Calculated properties

- cubic Y2O3 in Ia-3, Bi at the Y position, on Y bonded to 6 O at 2.28 Å on average, magnetization 1 μB per cell at charge -1 and 0 μB per cell at charge -2, not the lowest-energy form at charge -2: HISS (remark: one charge is never the lowest (negative U); such values missed their lab check) vertical photoionization energy (electron release from charge -2) 2.53 eV